DFT results

HSE06 run on MgTlBiCl6 (space group P312), under biaxial strain of +1.2% in the (11-20) plane finished: calculated E_g^dir = 4.605 eV, ΔE vs. the undeformed cell = 0.604 meV per atom, direction-averaged in-plane stress σ_ip (positive for tension) = 0.246 GPa
PBEsol run on CaMg2Au3 (space group P4/mmm) finished: atomic volume = 19.1 A^3/atom
PET-MAD-S 1.6 (machine-learned potential) run on TaSc2Ru3 (space group P4/mmm) finished: second-order elastic constant C44 = 66.45 GPa, ν_VRH = 0.247, polycrystalline longitudinal elastic wave velocity v_l = 5.263 km/s, polycrystalline transverse sound velocity = 3.052 km/s, θ_D^el = 398.1 K
HSE06 run on WN (space group P63mc) finished: mean density of states in a window of roughly ±0.2 eV centred on E_F = 0.595 states/eV per atom, Fermi-surface average of v_F = 3.950 10⁵ m/s